Simulation summary

1. amorphous TiO2 with 4.1 OH per nm², reaction O-H* + MoCl5 → O-MoCl4* + HCl at a full inhibitor layer of butanethiol (bound by BuSH + OH* → C4H9S* + H2O; 2.7 per nm²), 1.46 nm² cell: r²SCAN+rVV10 (remark: an unconfirmed saddle; one patch of a glass that a learned potential made) reacting H-Cl distance at the transition state 1.43 Å, reacting Mo-O distance at the transition state 2.11 Å, reacting O-H distance at the transition state 1.47 Å, reacting Mo-Cl distance at the transition state 3.73 Å